First-principles data

La4N2Cl (R-3m, No. 166)
functional: r2SCAN+rVV10
ionisation energy of a free-standing layer: 3.35 eV
work function difference ΔΦ between the two faces of a free-standing layer: 0.00 eV
calculated ΔEg (free-standing 1L − bulk): 0.00 eV
total magnetic moment per area of an isolated single layer: 9.7 μB per nm²
E_exf: 85.5 meV/Å²

AuCs3 (Cmcm, No. 63)
functional: optB86b-vdW
ionisation energy of a free-standing layer: 2.48 eV
work function difference ΔΦ between the two faces of a free-standing layer: 0.00 eV
calculated ΔEg (free-standing 1L − bulk): 0.00 eV
total magnetic moment per area of an isolated single layer: 0 μB per nm²
E_exf: 18.5 meV/Å²